| formula | space group | case | expt. | theory | result |
|---|---|---|---|---|---|
| As$_{2}$Nb$_{3}$P$_{2}$Ta | Cm, No. 8 | - | - | r²SCAN | lattice parameter along the a axis 12.08 Å; length of lattice vector b 3.387 Å; unit-cell edge length c 6.806 Å; density 8.341 g cm⁻³; mean nearest-neighbor separation 2.554 Å; angle β between the conventional lattice vectors a and c 106.3 degrees |
| Nb$_{5}$Pd | Cmmm, No. 65 | -1% biaxial strain parallel to (010) | - | r²SCAN | lattice parameter along the a axis 4.613 Å; length of lattice vector b 13.65 Å; unit-cell edge length c 3.287 Å; density 9.160 g cm⁻³; mean nearest-neighbor separation 2.796 Å; shortest Nb nearest-neighbour distance 2.765 Å |
| ordered In$_{0.8}$Ga$_{0.2}$P | I$\bar{4}$, No. 82 | - | - | HSE06 | lattice parameter along the a axis 9.186 Å; unit-cell edge length c 5.815 Å; density 4.629 g cm⁻³; mean nearest-neighbor separation 2.464 Å; shortest Ga nearest-neighbour distance 2.385 Å; distance from Ga to its farthest first-shell neighbor 2.385 Å |
| As$_{6}$BGaIn$_{4}$ | C222, No. 21 | - | - | r²SCAN | lattice parameter along the a axis 5.778 Å; length of lattice vector b 17.69 Å; unit-cell edge length c 5.784 Å; density 5.556 g cm⁻³; mean nearest-neighbor separation 2.419 Å |
| TiAuIn2 | P4/mmm | -1.2% uniaxial strain along [001] | - | r²SCAN | lattice parameter along the a axis 4.343 Å; unit-cell edge length c 4.044 Å; density 10.33 g cm⁻³; mean nearest-neighbor separation 2.967 Å; shortest Ti nearest-neighbour distance 2.967 Å; distance from Ti to its farthest first-shell neighbor 3.071 Å |
| AgBaSn | Imm2, No. 44 | - | - | r²SCAN | lattice parameter along the a axis 5.089 Å; length of lattice vector b 8.180 Å; unit-cell edge length c 8.694 Å; density 6.678 g cm⁻³; mean nearest-neighbor separation 3.118 Å |
| Cu3Sn | Pm-3m | - | Cu3Sn (phase not stated): density 8.9 g/cm³ (298 K) | r²SCAN | lattice parameter along the a axis 3.830 Å; density 9.147 g cm⁻³; mean nearest-neighbor separation 2.708 Å; average distance from Cu to its 12 nearest neighbors 2.708 Å |
| YScGe2O7 | C2 | -1.6% biaxial strain in the (001) plane | - | HSE06 | lattice parameter along the a axis 6.685 Å; length of lattice vector b 8.719 Å; unit-cell edge length c 4.969 Å; density 4.572 g cm⁻³; mean nearest-neighbor separation 1.815 Å; shortest O nearest-neighbour distance 1.740 Å |